Computed values

compound	symmetry	system	method	distance from the Cr atom to its nearest neighbour, Se (charge -2) [Å]	displacement of the Cr atom from the lattice site (charge -2) [Å]
cristobalite-like GeSe<sub>2</sub>	I-42d	point defect Cr<sub>Ge</sub>	DD-RSH-CAM	2.53	0.04